tetragonal YScIn$_6$ (#123), substitutional germanium impurity at the indium site (Ge$_{\mathrm{In}}$) (next to 8 In and 4 Y), on 1 of 24 sublattice sites; r2SCAN meta-GGA; unit cell dimension a: 4.528 Å; c lattice constant: 9.152 Å; average bond length at the dopant site (12 nearest neighbors): 3.211 Å; relative change in mean atomic volume: -0.840 %
monoclinic ordered InP$_{0.5}$Sb$_{0.5}$ (#6); HSE06 hybrid DFT; calculated largest E$_g$ near the Fermi energy: 0.300 eV; calculated gap between the highest occupied and lowest unoccupied levels: 0.300 eV
ScInS$_3$, substitutional lanthanum impurity at the scandium site (La$_{\mathrm{Sc}}$) in a sheet, on 1 of 4 sublattice sites; HSE06 hybrid DFT (remark: doubtful); electron affinity (EA): 4.00 eV
orthorhombic SrHN (#62), (0 1 0) surface, t$_{film}$ = 3.9 Å; r2SCAN meta-GGA; calculated E$_{gap}$: 1.69 eV
rhombohedral NaAcPo$_2$ (#166), (10$\bar{1}$0) surface, t$_{film}$ = 8.3 Å; HSE06 hybrid DFT; mean nearest-neighbor separation: 3.140 Å; distance between the top and bottom atomic planes of the slab: 7.527 Å; closest atom–atom distance: 2.937 Å
Ir2CuZn3 (P2/m); DFT (PBEsol) (remark: doubtful: it relaxed to a cell whose proportions differ from the given one's by over 8%); bulk modulus: 198 GPa
monoclinic CoCrP$_2$ (#11), (0 1 0) surface, t$_{film}$ = 6.1 Å; DFT-LDA; net spin moment: 0.18 μ_B/atom
orthorhombic BaPbHf$_2$O$_6$ (#44), substitutional sulfur impurity at the oxygen site (S$_{\mathrm{O}}$) (site 1 of 3), on 1 of 18 sublattice sites; DD-PBE0; calculated largest E$_g$ near the Fermi energy: 4.378 eV; calculated gap between the highest occupied and lowest unoccupied levels: 4.378 eV
tetragonal Hf$_5$Fe$_4$Al (#123); PET-OMat-S (machine-learned potential); C44: 60.29 GPa; Voigt-Reuss-Hill Poisson ratio ν$_{VRH}$: 0.322; longitudinal sound velocity v$_l$ (polycrystalline): 4.324 km/s; transverse sound velocity v$_t$ of the polycrystalline aggregate: 2.218 km/s; Debye temperature from elastic wave velocities: 292.7 K
MgLa2YO (P4/mmm), neutral Y-on-Mg antisite, 40-atom cell, from the pure elements; r2SCAN meta-GGA; defect formation energy: 0.46 eV
tetragonal PaCl$_4$ (#141); DFT (PBEsol); net spin moment: 0.20 μ_B/atom
orthorhombic CoAl$_2$TeO$_8$ (#65); HSE12s; max. atomic spin moment m$_s$: 1.054 μ_B
tetragonal ordered LaCd$_{0.5}$Zn$_{0.5}$AsO (#115), substitutional selenium impurity at the oxygen site (Se$_{\mathrm{O}}$) (site 1 of 2), on 1 of 16 sublattice sites; HSE06 hybrid DFT; calculated largest E$_g$ near the Fermi energy: 1.636 eV; calculated gap between the highest occupied and lowest unoccupied levels: 1.636 eV
rhombohedral Sr$_2$CaIn$_4$O$_9$ (#155); HSE06 hybrid DFT (remark: doubtful: the cell and its end members may not have kept one structure); enthalpy of mixing ΔH$_{mix}$ from the R32 end members Sr$_3$In$_4$O$_9$ and Ca$_3$In$_4$O$_9$: 10.06 meV atom⁻¹
trigonal Mg$_3$Nb$_6$O$_{11}$ (#164), substitutional arsenic impurity at the oxygen site (As$_{\mathrm{O}}$) (next to 1 Mg and 3 Nb), on 1 of 22 sublattice sites; r2SCAN meta-GGA; substitution energy E$_{sub}$: 6.25 eV
rhombohedral TaMo$_6$ (#148), substitutional lead impurity at the tantalum site (Pb$_{\mathrm{Ta}}$), on 1 of 5 sublattice sites; DFT (PBEsol); substitution energy E$_{sub}$: 2.92 eV
rhombohedral ZrPd$_4$Al$_3$ (#166), (10$\bar{1}$0) surface, t$_{film}$ = 3.8 Å; HSEsol; E$_{vac}$ − E$_F$: 3.86 eV
monoclinic YFe$_2$O$_4$ (#12), neutral oxygen vacancy defect (Vac$_{\mathrm{O}}$) (next to 1 Fe), 28-atom supercell; HISS (remark: doubtful: a label or description may not fit the structure that was computed); calculated largest E$_g$ near the Fermi energy: 1.164 eV; calculated gap between the highest occupied and lowest unoccupied levels: 0.787 eV; M$_{tot}$ per cell: 0.000 μ_B; max. atomic spin moment m$_s$: 4.063 μ_B
orthorhombic U$_3$O$_8$ (#65); DFT (PBEsol); unit cell dimension a: 6.934 Å; b: 11.48 Å; c lattice constant: 4.125 Å; crystal density: 8.516 g/cc; mean nearest-neighbor separation: 2.088 Å; closest atom–atom distance: 2.062 Å [lab value: U3O8 (orthorhombic, Amm2): density = 8.4 g/cm³ (approximate)]
rhombohedral SrIn$_2$SnO$_6$ (#146), substitutional rubidium impurity at the strontium site (Rb$_{\mathrm{Sr}}$), on 1 of 4 sublattice sites; r2SCAN meta-GGA; substitution energy E$_{sub}$: 5.63 eV
tetragonal Sr$_2$FeAlO$_6$ (#123), substitutional zinc impurity at the aluminum site (Zn$_{\mathrm{Al}}$), on 1 of 4 sublattice sites; DFT (PBEsol); substitution energy E$_{sub}$: 5.91 eV
orthorhombic ordered SnS$_{0.5}$Se$_{1.5}$ (#31), nanosheet, 1L; r2SCAN+D3(BJ) (remark: doubtful); ionization potential (IP): 6.34 eV
cubic ZrCo$_4$Au (#216), neutral zirconium vacancy defect (Vac$_{\mathrm{Zr}}$), 24-atom supercell; WC; D(E) averaged from about 0.4 eV below to about 0.4 eV above E$_F$: 1.306 states/eV per atom; spin polarization P close to the Fermi level: -71.41 %; M$_{tot}$ per cell: 22.74 μ_B; max. atomic spin moment m$_s$: 1.537 μ_B
Ag3GaTe4 (I-42m), neutral Te vacancy, 32-atom cell; r2SCAN meta-GGA; D(E) averaged from about 0.4 eV below to about 0.4 eV above E$_F$: 0.532 states/eV per atom